NaAlF4 (C2) by DFT (r2SCAN) -> theoretical density 2.61 g/cm3, signed distance to the hull of all other phases (positive above) 33 meV/atom, cohesive energy Ec 4.94 eV/atom
scandium thiophosphate (#2) by r2SCAN+rVV10 -> magnetic moment 0.00 μB per atom
Li4CdSb2 (Pmn21) by r2SCAN+rVV10 -> volume per atom 20.4 Å³/atom
AlMgSbTe (#160) by r2SCAN+rVV10 -> volume per atom 31.2 Å³/atom